{"compound": "indium tantalate (InTaO4)", "space_group": "C2, no. 5", "method": "MACE-MPA-0 (machine-learned potential)", "relative energy E_rel (reference: P2/c ordering) [meV atom⁻¹]": 41.20}
{"compound": "AlNiCoSi2", "space_group": "P21/m, no. 11", "method": "LDA", "remark": "doubtful: it includes the strain energy of another functional's geometry", "relative energy E_rel (reference: P2/c ordering) [meV atom⁻¹]": 2.613}